PBEsol on HSE06 geometries gives the Zr-vacancy pair (Zr_Hf–Vac_O) in HfO2 [Pca2_1] (charge +1, spin 1/2, on the O site with 3 Hf at a mean 2.10 Å, about C1 symmetry, nucleus: Zr with 6 O at 2.11 to 2.21 Å, part of the defect and with the most spin) (remark: the electron may be partly the host's own) a quadrupole coupling eQVzz/h of ⁹¹Zr of -56.7 MHz and a net spin on the atom (in its Voronoi cell) of 0.263 electrons.
DFT-HSE06 gives the Al-W pair (Al_Hf–W_Hf) in ordered Hf0.5Zr0.5O2 [Pc] (polar orthorhombic phase, Hf and Zr in alternate (001) planes, charge -1, spin 1, about C1 symmetry, nucleus: Zr with 7 O at 2.09 to 2.29 Å, 3.38 Å from the atom with the most spin) (remark: not checked against measurements) a quadrupole coupling eQVzz/h of ⁹¹Zr of 30.9 MHz and a field-gradient asymmetry η of 0.47.
DFT-HSE06 predicts that the N-Nb pair (N_O–Nb_Zr) in monoclinic O2Zr (charge +1, spin 1/2, on the O site with 3 Zr at a mean 2.09 Å, about C1 symmetry, nucleus: Zr with 6 O at 2.03 to 2.27 Å and 1 N at 2.25 Å, 2.25 Å from the atom with the most spin) (remark: not checked against measurements; this charge is never the stable one) has a quadrupole coupling eQVzz/h of ⁹¹Zr of -26.7 MHz and a field-gradient asymmetry η of 0.55.
DFT-HSE06 gives the Zr-Zr pair (Zr_Al–Zr_Al) in wurtzite AlN (charge +1, spin 1/2, about Cs symmetry, nucleus: Zr with 4 N at 2.04 to 2.09 Å, part of the defect and with the most spin, mean of 2 alike) (remark: not checked against measurements) a quadrupole coupling eQVzz/h of ⁹¹Zr of 35.7 MHz and a field-gradient asymmetry η of 0.56.